Calculated properties

Calculations on an O atom (bonded to 1 In and 3 Zn; 3.04 Å from the defect) at an O vacancy (charge +2; the missing O was bonded to 1 In and 3 Zn; nearest metals Zn at 2.5 Å, In at 2.8 Å, Zn at 2.9 Å, Zn at 3.0 Å and Zn at 3.1 Å) in amorphous In-Zn oxide (In:Zn = 1:2) with r²SCAN (remark: such values missed their lab check; a learned potential made the glass) yield a ¹⁷O C_Q of 1.99 MHz and an asymmetry parameter η of the electric field gradient tensor of 0.85.

With optB88-vdW on rev-vdW-DF2 geometries, we obtain for an ordered monolayer of the amine C4H11N (R-NH2 → RNH2*, R = butyl) on Al(111) (clean surface) (molecules packed at 4.15 per nm², 2 to a cell) (remark: not checked against measurements; a thicker slab binds a little more weakly) a ΔE_rxn per molecule (vs uncoated surface + gas, negative if favourable) of -1.01 eV.

Calculations on an O atom (bonded to 2 In, 1 Ga and 1 Zn; 3.80 Å from the defect) at an O vacancy with one H 2.7 Å away (charge -1; as H on metal; the missing O was bonded to 1 In and 3 Zn; the metals nearest to the vacant site are In at 1.4 Å, Zn at 2.2 Å, Zn at 2.4 Å, Zn at 3.0 Å and In at 3.2 Å) in InGaZnO4 with an amorphous structure with LAK on r2SCAN geometries (remark: such values missed their lab check; a learned potential made the glass; metals trap two of the electrons, and in HSE06 such forms are almost never as stable as charge +1; includes a lasting rearrangement of the glass) yield a ¹⁷O C_Q of 2.22 MHz.

Calculations on Ca-doped wurtzite ZnO with Ca on 25% of cation sites ((0001) film, -2% biaxial strain, one Zn36Ca12O48 SQS, single-domain) with LDA (remark: not checked against measurements) yield an elastic stiffness C11 of 178 GPa, an elastic stiffness C12 of 121 GPa, an elastic stiffness C13 of 111 GPa, an elastic stiffness C33 of 180 GPa and an elastic stiffness C44 of 27 GPa.

With ωB97M-V without VV10//ωB97X-D3(BJ), we obtain for gaseous Ti(tBu)(OMe)3 (name: (tert-butyl)trimethoxotitanium) a permanent electric dipole moment of 1.32 D.

With rev-vdW-DF2, we obtain for Cl loss from SiH3Cl* to form SiH3* and Cl* on the Si-terminated (111) facet of C54-type TiSi2 already bearing 15.4 F adatoms per nm² (surface cell area 1.36 nm²) (remark: this method missed its lab check on clean surfaces' barriers; the layer has a lower arrangement that the search missed; the barrier may be too high, as the path starts above the reactants' lowest state; the surface itself rearranges; counts from the reactant's rearranged layer; the top may be too high, as its layer is in a higher form than the reactant's; may include a further rebuilding of the surface; it binds differently on the clean surface) an E_TS(covered) − E_TS(clean), both relative to the gas phase of 1.70 eV.

With LC-ωPBE-D3(BJ)/SMD//B3LYP-D4, we obtain for In–P oxidation by H2O2(aq) in InP modeled as the In(OH)2(H2O)-PH2 cluster (no extra waters treated explicitly, 1 molar etchant, oxidation in multiple steps) (remark: this method missed its lab check; the change with temperature is unreliable; B3LYP-D4 and ωB97M-V disagree, so the saddle may be misplaced; the metal has fewer neighbors than in many solids, so may react far more easily than its film; the metal may hold too few waters; ωB97M-V's barriers on metals are below measured ones) a base-10 logarithm of the per-bond Eyring rate in s⁻¹ at 80 °C and an etchant concentration of 1 mol L⁻¹ of -9.7.

With B3LYP-D4/C-PCM, we obtain for the fourth intermediate in the aqueous cleavage of the Si-H bond of SiH2(NH2)-H (a cluster model of hydrogen-rich nitride or polysilazane) by OH⁻ (3 further explicit waters, etchant at 1 mol/L, associative path; at this point: with the bond broken and a new group on the center) a Si–H_LG distance (LG: leaving group) of 3.716 Å.

Calculations on the gas-phase oxidative addition Cu(hfac) + N2H4 → Cu(hfac)(NH2)2 (hfac: hexafluoroacetylacetonate) with transition-state theory with Eckart tunneling on r2SCAN-D4//ωB97X-D3(BJ) (remark: the same calculation in ωB97M-V missed its lab check on rates; spin-contaminated; may be far slower at low pressure; the pair may be trapped as a complex) yield a log10 rate constant (cm3 molecule-1 s-1, 100 °C, high-P limit) of -9.4, a log10 rate constant (cm3 molecule-1 s-1, 200 °C, high-P limit) of -9.6, a log10 rate constant (cm3 molecule-1 s-1, 300 °C, high-P limit) of -10.2 and a log10 rate constant (cm3 molecule-1 s-1, 400 °C, high-P limit) of -10.7.

Calculations on Ca_Al-Zn_Al in wurtzite aluminum nitride (charge 0, spin 1, about C1 symmetry, nucleus: Al with 4 N at 1.86 to 1.90 Å, 1.9 Å from the atom with the most spin, the lower in isotropic coupling's size of 2 such) with PBEsol on HSE06 geometries yield a ²⁷Al nuclear quadrupole coupling constant (NQCC) of 4.66 MHz and a Voronoi spin population of the atom of -0.002 electrons.

Calculations on RhAl (space group Pm-3m) (in shear on (110) along [1-11], other stresses relaxed) with GGA-PBEsol yield a true stress in shear at 21% strain of 12.1 GPa, a true stress in shear at 24.5% strain of 13.1 GPa, a true stress in shear at 28% strain of 13.6 GPa and a true stress in shear at 31.5% strain of 13.4 GPa.

With HISS, we obtain for the Tc_Ti defect in rutile titania (space group P4_2/mnm) (overall spin moment 3 μB when the defect charge is -2, 4 μB when it is -3) (remark: a lower electronic state was found; depends on the cell's size; the host also self-traps holes; such values missed their lab check) a 0 K emission peak width (FWHM) for capture of a VBM hole by the -3 charge state of 0.66 eV.

With r²SCAN, we obtain for dissolved Be in W (space group Im-3m) (remark: this method missed its lab check on differences between solutes) an equilibrium vacancy-mechanism diffusion activation energy Q, measured from its lowest-energy site of 5.41 eV.

Calculations on a single Ru adatom on Au(111) under 1.5% of biaxial tension with r2SCAN+rVV10 yield a d_min(adatom–Au) at the saddle point of the lowest-energy hopping path of 2.56 Å, a perpendicular height at the transition state for the most favourable hop, referenced to the clean surface's highest atom of 1.77 Å, a Bader partial charge at the lowest-barrier hop's transition state of 0.45 e and an unsigned Hirshfeld spin moment of the adatom in the transition state for the easiest hop of 2.81 μB.

Calculations on C on O's site next to Sc on Hf's site in HfO2 (space group Pca21) (charge +3, at a 3-fold site of O, C1 symmetry, local vibrational mode: the 2nd highest of 3, an asymmetric O-C-O stretch) with HSE06 at r2SCAN's lattice (remark: its lab check passed, but had no case like this) yield a harmonic vibrational frequency of 1245 cm^-1.

With r²SCAN, we obtain for scandium trialuminide (space group Pm-3m) (L1₂ structure, uniaxial deformation normal to (110) with the transverse lattice parameters held fixed) (remark: past the first instability in r2SCAN) a true tensile stress σ at ε = 42% of 15.4 GPa.